Computed values

With r2SCAN+rVV10 with HSE06 band edges, we obtain for a fluorite-type NiSi2(111)/orthorhombic Ca3AsN(100) stack, coincidence cell 4 (remark: this method failed a lab check: a barrier's change between two metals on one substrate) an n-SBH of 1.38 eV and a p-SBH of 0.246 eV.